{"formula": "clean (01-12)-oriented α-Fe2O3 slab", "case": "reaction Fe* + 3 HCOOH(g) → Fe vacancy holding 3 H + Fe(HCOO)3(g) at a top Fe atom (originally bonded to 5 O), A = 1.35 nm² per surface cell", "xc": "ωB97M-V//r²SCAN+rVV10", "remark": "r2SCAN+rVV10 missed its lab check on which materials etch; the last uptake includes an O atom's return to its site", "overall reaction energy per atom removed [eV]": -1.00}
{"formula": "TiCpCl3 adsorbed on Si/Ti-terminated Ti5Si3(0001)", "xc": "detailed balance with unit sticking on RPBE//rev-vdW-DF2", "remark": "the same calculation in rev-vdW-DF2 missed its lab check on binding energies; the program warned about an electronic state", "lg(k_des/s⁻¹) at T = 200 °C": 8.1, "lg(k_des/s⁻¹) at T = 300 °C": 9.9, "lg(k_des/s⁻¹) at T = 400 °C": 11.0}
{"formula": "aqueous equilibrium [Hg(CH3N5)(OH)(H2O)2]⁺ + CH2N5⁻ ⇌ [Hg(CH2N5)2(H2O)3]", "case": "ligand, in any protonation state: 5-aminotetrazolate", "xc": "r²SCAN-D4/SMD//B3LYP-D4 with 12 explicit outer waters", "remark": "the same calculation in ωB97M-V/SMD missed its lab check; the method's mean absolute error on like measurements is 2.9 log units", "log10 K_assoc at T = 25 °C": 7.8}
{"formula": "amorphous InGaZnO_x (In/Ga/Zn molar ratio 5/1/6)", "case": "H atom (neighbours Zn at 1.64 Å (which has 3 O), In at 2.02 Å (4 O); nearest O at 2.71 and 2.77 Å) at interstitial H (charge -1; as H on metal; nearest metals Zn at 1.6 Å, In at 2.0 Å, In at 3.3 Å, In at 3.3 Å and Zn at 3.4 Å)", "xc": "DFT (r2SCAN)", "remark": "such values missed their lab check, which had only other elements; a learned potential made the glass; usually not the lowest form at this charge", "²H QCC (C_Q) [MHz]": 0.045, "asymmetry ηQ of the quadrupole coupling tensor": 0.60}
{"formula": "glassy Si4O5N2", "case": "reaction Si-N + HCl → Si-Cl + H-N of one molecule with one Si-N bond, one representative 1.71 Å bond, attacked Si coordinated by 1 O and 3 N, leaving N by 3 Si at 113° and 119° to that bond", "xc": "transition-state theory on r²SCAN+rVV10", "remark": "not checked against measurements; a learned potential made the glass; may be several orders of magnitude too high; the highest of 2 saddles; the attacked bond doesn't fully break; no tunnelling or back reaction", "log10 rate coefficient (s⁻¹, molecule already at the bond, 25 °C)": -8.4, "log10 of the rate in s⁻¹, normalized per bond, at the equilibrium gas loading for 1 bar and 25 °C": -17.8}
{"formula": "TiN(111) with a complete NH monolayer at the would-be N positions", "case": "surface Ti atom (bonded to 3 N, and to O of the adsorbate; 0.7 Å above the adsorbate-free surface's top heavy atom) beside intact adsorbed OH, adsorption density 1.08 nm⁻²", "xc": "RPBE ΔSCF on r²SCAN+rVV10 geometries", "remark": "its lab check passed, but had no case like this; an idealized termination; its calibration, in a metal, may not carry over; a bond of the surface opens", "BE(Ti 2p3/2) relative to the Fermi edge with single-line experimental calibration [eV]": 455.67}
{"formula": "hydrogen interstitial defect in a-In-Zn-O, In/Zn = 1/2", "case": "averaged over samples, EF at the CBM, relative to ½H2", "xc": "DD-PBE0", "remark": "a learned potential made the glass; the activation energy is too high, to judge by measurements", "ΔEf(min) + ΔEm(long-range) for charge state +1 [eV]": 0.27}
{"formula": "trigonal Pd2Al3", "sg": "No. 164", "case": "freestanding 0.63-nm-diameter nanowire oriented along the [0001] direction, 10-atom Al6Pd4 repeat unit", "xc": "PBEsol on rescaled r²SCAN geometries", "remark": "not checked against measurements", "per-atom excess energy E_exc vs. bulk (0 K) [eV atom⁻¹]": 1.103, "excess energy per unit nominal surface area at 0 K [J/m²]": 1.75}